WPCl (space group #187) / PBE+D3(BJ) / mean atomic volume 16.9 Å³ per atom
CsSnBrI2 perovskite (space group P4/mmm), -1.5% biaxial strain in the (001) plane / rev-vdW-DF2 / mean atomic volume 45.2 Å³ per atom